{"formula": "a free-standing (111) film of 6 cation layers cut from monoclinic (P21/c) Hf0.5Zr0.5O2", "case": "Hf and Zr in alternate planes, bare, doped with 1 Ge for Hf per 49 Å² cell, dopants in the outermost cation layer", "xc": "LDA on r²SCAN+rVV10 geometries", "remark": "the same calculation in r2SCAN+rVV10 missed its lab check; includes a lasting rearrangement of the host", "Ge segregation energy from the middle of the slab, negative values favourable [eV per Ge]": -0.937}